{"compound": "Ag2MgSe2", "space_group": "P-3m1", "method": "DD-r2SCANH with spin-orbit coupling", "calculated energy band gap [eV]": 1.03}
{"compound": "CsTlI3", "space_group": "R-3, rhombohedral", "method": "HSE06", "calculated energy band gap [eV]": 0.38}
{"compound": "6R-PbI2", "space_group": "R-3m", "method": "HSE06", "calculated energy band gap [eV]": 3.03, "experimental value": "PbI2 (hexagonal, P-3m1): band gap = 2.3 eV (300 K, direct)"}
{"compound": "Sn2SI2", "space_group": "C2/m", "method": "HSE06", "calculated energy band gap [eV]": 2.36}
{"compound": "PbZnF6", "space_group": "R-3", "method": "HSE06", "calculated energy band gap [eV]": 4.09}
{"compound": "Ba2LaNi", "space_group": "P-3m1", "method": "r2SCAN", "calculated energy band gap [eV]": 0.00}
{"compound": "Cs3AuGe4", "space_group": "Pmmn, orthorhombic", "method": "HSE06", "calculated energy band gap [eV]": 1.34}
{"compound": "Rb2CaCl4", "space_group": "I4/mmm, tetragonal", "method": "HSE06", "calculated energy band gap [eV]": 6.27}
{"compound": "CsPd4P3", "space_group": "P4/mmm, tetragonal", "method": "r2SCAN", "calculated energy band gap [eV]": 0.00}
{"compound": "BaSb2O6", "space_group": "P-31m, trigonal", "method": "DD-r2SCANH with spin-orbit coupling", "calculated energy band gap [eV]": 6.47}
{"compound": "Li2Mg2TeO6", "space_group": "C2/m, monoclinic", "method": "HSE06", "calculated energy band gap [eV]": 5.08}
{"compound": "Rb2HgO2", "space_group": "I4/mmm", "method": "HSE06", "calculated energy band gap [eV]": 3.52}
{"compound": "BiSbI2", "space_group": "C2/m, monoclinic", "method": "HSE06", "calculated energy band gap [eV]": 1.25}
{"compound": "MgCd2MoO6", "space_group": "R3, rhombohedral", "method": "HSE06", "calculated energy band gap [eV]": 3.17}
{"compound": "MgHSCl", "space_group": "Pmn21", "method": "r2SCAN", "calculated energy band gap [eV]": 4.46}
{"compound": "Ca4AsCl5", "space_group": "Cmmm, orthorhombic", "method": "HSE06", "calculated energy band gap [eV]": 2.80}